Calculated properties

Zn2GaAl3O8 (R-3m), +1.2% biaxial strain in the (0001) plane; PET-MAD-S 1.6 (machine-learned potential); strain energy: 3.439 meV/atom; mean biaxial stress (tension positive): 4.684 GPa
CaF2-type PtGa2, -1% uniaxial strain along [001]; SevenNet-0 (machine-learned potential); strain energy: -0.149 meV/atom; uniaxial stress σ (positive in tension): 0.257 GPa
Li2O (Pnma), +1% uniaxial strain along [010], other dimensions held; rigid-ion Morse (force field); strain energy: 0.354 meV/atom; uniaxial stress σ (positive in tension): 1.390 GPa
M'-YTaO4 (P2/c), +1.5% shear strain between [010] and [100]; PBEsol; strain energy: 0.620 meV/atom; shearing stress: 1.095 GPa
InAlPAs (Pmm2), -3.6% biaxial strain in the (010) plane; PBEsol; strain energy: 26.57 meV/atom; mean biaxial stress (tension positive): -4.947 GPa
InScAl3N5 (R3m), +2.4% uniaxial strain along [0001], other dimensions held; r2SCAN+D3(BJ)+SOC; strain energy: 8.181 meV/atom; uniaxial stress σ (positive in tension): 8.911 GPa
ordered In0.2Al0.8Sb (I-4m2), -1.6% biaxial strain in the (001) plane; PET-OMAD-S (machine-learned potential); strain energy: 3.532 meV/atom; mean biaxial stress (tension positive): -1.168 GPa
Mo2P3 (P-6m2), +2.25% biaxial strain in the (0001) plane; PET-MAD-S 1.6 (machine-learned potential); strain energy: 14.23 meV/atom; mean biaxial stress (tension positive): 6.506 GPa